AcOI (No. 129) / r2SCAN+rVV10 / computed electronic band gap 4.23 eV
Au3CuHf8 (No. 123) / r2SCAN / bulk elastic modulus 139 GPa
Bi2SrO6 (No. 162) / r2SCAN+rVV10 / crystal density 7.03 g/cc / energy relative to the most stable decomposition products 34 meV atom⁻¹ / cohesive energy per atom 4.23 eV atom⁻¹
HfSnO4 (P21212), neutral O vacancy / r2SCAN / net magnetic moment of the vacancy supercell relative to the pristine supercell 0.00 μ_B
NiZr7Te14 (P-3), (0001) surface / PET-MAD / ΔE_ads of undissociated H2O (relaxed and computed with an ML potential) -0.56 eV
BiTl3I6 (No. 14), H interstitial / the study of a defect (r2SCAN+rVV10, against HSE06's band edges) / formation energy of H_i⁺ at the VBM 0.39 eV / defect formation enthalpy at mid-gap E_F under the growth conditions most favourable to the defect 1.87 eV
KMn5Ge3 (P4/nmm) / r2SCAN / crystal density 5.19 g/cc / energy relative to the most stable decomposition products 82 meV atom⁻¹ / cohesive energy per atom 3.29 eV atom⁻¹ / density of states at the Fermi level 0.41 per eV per atom
V2SnLi2O6 (No. 62), element: V / PBEsol+U+V (U and V by linear response) / highest PBEsol+U+V on-site magnetic moment 1.54 μ_B
NiCuO2 (No. 12) / r2SCAN+U / bulk elastic modulus 175 GPa
La3Ge2C12 (No. 164), no spin / r2SCAN+D4 / computed electronic band gap 0.00 eV
MoZnN2 (No. 194) / the study of doping limits (r2SCAN, against HSE06's band edges) / p-type doping limit above the VBM -0.86 eV / n-type Fermi-level limit below E_C 0.85 eV
Pb3La2Sr3 (No. 193), (10-12) slab / r2SCAN / surface energy σ 0.65 J/m2
ZnBaO2 (No. 152), ion: H, by: interstitial, directions: 3 / a learned potential (on structures that it relaxed and DFT didn't) / MLFF-predicted migration energy E_m for 3D diffusion of H_i 0.57 eV
Cu2Hf4NaSi4As2Se2Cl (No. 139) / r2SCAN+rVV10 / magnetization M 0.00 μB/atom
Mg3YCaLiN4 (No. 1) / r2SCAN / magnetization M 0.00 μB/atom
NiBiSr2O6 (No. 14) / r2SCAN / bulk elastic modulus 135 GPa